We ran PBEsol on Ge₂Bi₂Te₅ (Cm, #8) (-1% biaxial strain in the (100) plane) and found that its volume is 32.0 Å³ per atom.
When HfNbSi2C4 (P3m1) (+0.75% uniaxial strain along [0001]) is calculated with optB88-vdW, the volume is 13.1 Å³ per atom.
When InAgAu₂ (P6̄m2, #187) (at 0.5 GPa) is calculated with PBE, the volume is 22.1 Å³ per atom.
We ran PET-MAD-S 1.6 (machine-learned potential) on Co₂Pt₂GeSi₃ (Pm, #6) (-2.4% biaxial strain in the (001) plane) and found that its volume is 13.3 Å³ per atom.
When Ga3AlSb4 (R3m) is calculated with PBE, the volume is 30.1 Å³ per atom.
We ran SevenNet-l3i5 (machine-learned potential) on BiAuCs₂Br₆ (P4/mmm, #123) (at 3 GPa) and found that its volume is 34.3 Å³ per atom.
We ran PBEsol on Sn₂Al₂FeMn (P4̄m2, #115) (-1.2% biaxial strain in the (001) plane) and found that its volume is 16.3 Å³ per atom.
When AlGa₃As₄ (P3m1, #156) (+0.5% biaxial strain in the (0001) plane) is calculated with PBEsol, the volume is 23.2 Å³ per atom.
We ran PBEsol on Cd3Hg3SeTe5 (Cm) (+1% uniaxial strain along [100]) and found that its volume is 33.6 Å³ per atom.
We ran PBEsol on NbW3C2N2 (Pmm2) (+1% biaxial strain in the (001) plane) and found that its volume is 10.5 Å³ per atom.
We ran PBE on CoCrGe2 (P21) (-2% uniaxial strain along [001]) and found that its volume is 13.0 Å³ per atom.
When Nb2TiVO8 (Cm) (-1.5% uniaxial strain along [010]) is calculated with MACE-MPA-0 (machine-learned potential), the volume is 13.4 Å³ per atom.
We ran PBE on TaTiSi₂ (Pmm2, #25) and found that its volume is 15.3 Å³ per atom.
We ran PBEsol on TaTiN₂ (P4/mmm, #123) and found that its volume is 9.9 Å³ per atom.
We ran PBE on NbTaO₅ (Pm, #6) (+0.75% uniaxial strain along [001]) (remark: doubtful: the cell's symmetry or starting geometry may have kept it from a lower structure) and found that its volume is 14.1 Å³ per atom.
When hexagonal Pd₂Ge (+1.5% biaxial strain in the (0001) plane) is calculated with PBE, the volume is 15.6 Å³ per atom.